DFT results

When the reaction O-H* + MoCp2H2 → O-MoH2(C5H5)* + CpH (MoCp2H2 = bis(cyclopentadienyl)dihydridomolybdenum) on native oxide of molybdenum, modeled as amorphous MoO3 with 4.1 OH per nm² (1.46 nm² cell) is calculated with r2SCAN+rVV10 (remark: one patch of a glass that a learned potential made), the newly formed Mo-O bond length in the product is 1.93 angstrom.